First-principles data

We ran r²SCAN on an Al vacancy in the near-interface region of SiO<sub>2</sub> on polar-face Al<sub>0.25</sub>Ga<sub>0.75</sub>N (1.4 Å into the Al0.25Ga0.75N from interface 2, the N face, (000-1), of Al0.25Ga0.75N against SiO2, at a site bonded to 4 N) (remark: one site in one model; the defect moves or rebonds away from this site; includes a wider rearrangement of the stack; not converged with the cell's size; the same calculation in HSE06 missed its lab check) and found that its trap energy E<sub>T</sub> − E<sub>V</sub> for the +3/+2 transition, with respect to the Al<sub>0.25</sub>Ga<sub>0.75</sub>N valence band is 0.40 eV and its trap energy E<sub>T</sub> − E<sub>V</sub> for the +2/+1 transition, with respect to the Al<sub>0.25</sub>Ga<sub>0.75</sub>N valence band is 0.54 eV.
We ran HSE on an N vacancy plus O close to the interface between Si<sub>3</sub>N<sub>4</sub> and a polar face of Al<sub>0.25</sub>Ga<sub>0.75</sub>N (1.4 Å into the amorphous Si3N4 from interface 2, the N face, (000-1), of Al0.25Ga0.75N against Si3N4) (remark: one site in one model; this method missed its lab check) and found that its trap energy E<sub>T</sub> − E<sub>V</sub> for the +1/-1 transition, with respect to the Al<sub>0.25</sub>Ga<sub>0.75</sub>N valence band is 3.21 eV.
When a near-interface Ga dangling bond (three N neighbours) with an extra O, Al<sub>2</sub>O<sub>3</sub> on Al<sub>0.25</sub>Ga<sub>0.75</sub>N(0001) (0.8 Å into the Al0.25Ga0.75N from interface 1, the Ga face, (0001), of Al0.25Ga0.75N against Al2O3) is calculated with HISS (remark: one site in one model; a lower structure may be missing; the passivant also bonds to other atoms; the same calculation in HSE06 missed its lab check), the trap energy E<sub>T</sub> − E<sub>V</sub> for the +1/0 transition, with respect to the Al<sub>0.25</sub>Ga<sub>0.75</sub>N valence band is 1.33 eV and the trap energy E<sub>T</sub> − E<sub>V</sub> for the 0/-1 transition, with respect to the Al<sub>0.25</sub>Ga<sub>0.75</sub>N valence band is 1.43 eV.